At the r²SCAN level, SrPd6Ga4 (P-6m2) shows a mean Bader charge (Sr) of 1.41 e, a mean Bader charge (Pd) of -0.50 e and a mean Bader charge (Ga) of 0.40 e.